Calculated properties

compound  space group  case  method  remark  result
MgLa3Ru  Pm-3m  ε_biax = -0.5% in the (001) plane  AM05  -  computed band gap 0.0 eV
BaSr3Pt4Te4  C2/m  +1% uniaxial strain along [010]  r²SCAN+D3(BJ)-ATM  -  volume 27 Å³/atom
NiCo3Ge3Si  R3  -  r²SCAN  doubtful: it includes the strain energy of another functional's geometry  energy of formation -0.1 eV/atom
Co7Pd2  P-62m  -  PET-OMat-S (machine-learned potential)  without LO-TO splitting  top optical phonon 293 cm-1
MgHg2Zn3Te6  Pmm2  external pressure of 1 GPa  PBEsol  -  hole mass (harmonic mean over directions) 0.152 m_e
Rb3FeO4  I4/mmm  using the K3FeO4 cell parameters  HSE06  doubtful: two programs disagree under PBEsol  largest spin moment on one atom 3.150 μB
B19 VPt  Pmma  uniaxial [100] strain of +1.2%  r²SCAN  -  mean Fermi velocity 3.226 10⁵ m/s; energy relative to the unstrained cell 2.360 meV/atom; uniaxial stress, positive in tension 4.247 GPa
Pd7PbP2  I4/mmm  +2.4% biaxial strain in the (001) plane  HSE06  doubtful  density of states within about 0.2 eV of the Fermi level 0.328 states/eV per atom
LiCuAg2Cl4  Amm2  -  DD-RSH-CAM  -  computed band gap 4.2 eV
CaCu3O4  Cmmm  -  MACE-MPA-0 (machine-learned potential)  -  energy of formation -1.3 eV/atom
W5V3  Cmmm  -  r²SCAN  doubtful  density of states within about 0.2 eV of the Fermi level 0.608 states/eV per atom
A15 Ta3Sn  -  uniaxial [111] strain of +3%  PET-OMat-S (machine-learned potential)  -  energy relative to the unstrained cell 4.566 meV/atom; uniaxial stress, positive in tension 2.908 GPa
ordered Zr0.375Hf0.625Si  Pm  using the Zr3Ti5Si8 cell parameters  mBEEF  -  density of states within about 0.4 eV of the Fermi level 0.241 states/eV per atom
RbBaCl3  R-3  -  GW (G₀W₀@r²SCAN)  -  computed smallest direct gap 8.103 eV
Pt2PbGa2  P6_3/mmc  -  PBEsol  -  energy of formation -0.4 eV/atom
Pd5Mg  P-62m  -  PBEsol  -  elastic constant C33 259.1 GPa; elastic constant C44 47.39 GPa; Poisson's ratio (Hill average) 0.354; longitudinal speed of sound in a polycrystal 4.783 km/s; transverse speed of sound in a polycrystal 2.271 km/s; elastic Debye temperature 309.6 K